| compound | system | functional | remark | log10 of the net rate per site in s⁻¹ at 150 °C, for this reaction in the absence of competing ones | log10 of the net rate per site in s⁻¹ at 250 °C, for this reaction in the absence of competing ones | log10 of the net rate per site in s⁻¹ at 350 °C, for this reaction in the absence of competing ones | log10 of the net rate per site in s⁻¹ at 450 °C, for this reaction in the absence of competing ones |
|---|---|---|---|---|---|---|---|
| amorphous HfO2 with 6.7 OH/nm² | reaction PhCOOH → C7H5O2* + H* (by O-H scission; PhCOOH = benzoic acid), 1.19 nm² cell, gas at 10 Pa | transition-state theory on rev-vdW-DF2//r²SCAN+rVV10 | this method missed its lab check on sticking probabilities; no saddle was found; one patch of a glass that a learned potential made; other bonds change too; the product can fall back, so it assumes a further step that takes 1 s | -1.0 | -1.6 | -3.6 | -5.1 |